Computed values

At the AM05 level, Ga_B (next to 3 As and 1 P) in AsB3In3P5 (P3m1, No. 156) (substitution level 1/9) shows an electronic density of states near the Fermi level (within about 0.4 eV) of 0.106 states/eV per atom.
At the rev-vdW-DF2 level, S4V3 (P63/m, No. 176) shows an electronic density of states near the Fermi level (within about 0.4 eV) of 0.572 states/eV per atom.
At the HISS level, Au6HfMg5 (C2/m, No. 12) shows an electronic density of states near the Fermi level (within about 0.4 eV) of 0.292 states/eV per atom.
According to HSE06 hybrid DFT, Sb substituting for P in Sr4PSe2 (P21/m) (1 in 4) has an electronic density of states near the Fermi level (within about 0.4 eV) of 0.357 states/eV per atom.
At the DFT (PBEsol) level, neutral Ni_Si (site 7 of 8) in NiPtSi8Ti6 (Pm, No. 6) (32 atoms/cell) shows an electronic density of states near the Fermi level (within about 0.4 eV) of 0.603 states/eV per atom.
At the DFT (PBEsol) level, Cl6KV2 (P-31m, No. 162) shows an electronic density of states near the Fermi level (within about 0.4 eV) of 0.634 states/eV per atom, a near-EF spin polarization of 100 % and a largest single-site spin moment (m_max) of 2.146 μB.
At the DFT (PBEsol) level, Mg substituting for Zn (14-fold site) in Y4FeZn3 (P4/mmm) (1 in 12) shows an electronic density of states near the Fermi level (within about 0.4 eV) of 1.025 states/eV per atom, a near-EF spin polarization of -26.46 % and a largest single-site spin moment (m_max) of 1.694 μB.
At the HSE06 hybrid DFT level, Ti_Cu in khatyrkite (Al2Cu) (12.5% Ti substitution) shows an electronic density of states near the Fermi level (within about 0.4 eV) of 0.317 states/eV per atom.
According to SG4, C3Ge10Si3 (P3m1, No. 156) has an electronic density of states near the Fermi level (within about 0.4 eV) of 0.171 states/eV per atom.
According to HSE03, Zr_Ti (site 2 of 2) in Al5MoTi2 (P4/mmm, No. 123) (substitution level 1/8) has an electronic density of states near the Fermi level (within about 0.4 eV) of 0.454 states/eV per atom.
At the r2SCAN+D3(BJ) level, Bi substituting for Se (site 3 of 4) in TaMo3Se8 (P-6m2) (3.12% Bi) shows an electronic density of states near the Fermi level (within about 0.4 eV) of 0.287 states/eV per atom.
According to BEEF-vdW, BaNi2Cu3 (Cmcm) has an electronic density of states near the Fermi level (within about 0.4 eV) of 0.735 states/eV per atom.
At the rMS-RPBEl level, rock-salt ScSe (Fm-3m) shows an electronic density of states near the Fermi level (within about 0.4 eV) of 0.617 states/eV per atom.
According to HSE06 hybrid DFT, neutral V_Cu (next to 10 Au and 2 Cu) in Au5Cu3 (Cmmm, No. 65) (32 atoms/cell) has an electronic density of states near the Fermi level (within about 0.4 eV) of 0.229 states/eV per atom.
At the WC level, CMgSbSc2 (P4/mmm, No. 123) shows an electronic density of states near the Fermi level (within about 0.4 eV) of 0.480 states/eV per atom.
According to DFT (PBEsol), neutral Co_Ni in CoMoNi2 (I4/mmm, No. 139) (36 atoms/cell) has an electronic density of states near the Fermi level (within about 0.4 eV) of 1.128 states/eV per atom.
According to r2SCAN meta-GGA, W substituting for Ti in TiIrSi (P31m) (1 in 9) has an electronic density of states near the Fermi level (within about 0.4 eV) of 0.574 states/eV per atom.
At the HISS level, neutral S_Se (site 2 of 5) in a sheet of Hf2SSe5Ta (27 atoms/cell) (remark: doubtful) shows an electronic density of states near the Fermi level (within about 0.4 eV) of 0.254 states/eV per atom.
At the r2SCAN meta-GGA level, a neutral Mg-on-In antisite (site 2 of 5) in MgLa3In12 (P4/mmm) (32-atom cell) shows an electronic density of states near the Fermi level (within about 0.4 eV) of 0.426 states/eV per atom.
At the DFT (PBEsol) level, a neutral C vacancy (site 4 of 5) in Ti3TaWC5 (R3m) (40-atom cell) shows an electronic density of states near the Fermi level (within about 0.4 eV) of 0.284 states/eV per atom.
According to r2SCAN meta-GGA, Pt substituting for Pd (next to 4 Cr and 8 Pd) in CrPd6Ga (P4/mmm) (1 in 24) has an electronic density of states near the Fermi level (within about 0.4 eV) of 0.932 states/eV per atom, a near-EF spin polarization of 33.31 %, a total magnetic moment per cell of 11.41 μB and a largest single-site spin moment (m_max) of 3.315 μB.
At the DFT (PBEsol) level, Li substituting for Pd (site 2 of 2) in WPd3 (I4/mmm) (6.67% Li) shows an electronic density of states near the Fermi level (within about 0.4 eV) of 0.661 states/eV per atom.
According to r2SCAN+D3(BJ), neutral V_Se (site 4 of 5) in PtSeTe (P3m1, No. 156) (45 atoms/cell) has an electronic density of states near the Fermi level (within about 0.4 eV) of 0.348 states/eV per atom.
According to r2SCAN meta-GGA, Ag5Al3Sr2 (C222, No. 21) has an electronic density of states near the Fermi level (within about 0.4 eV) of 0.316 states/eV per atom.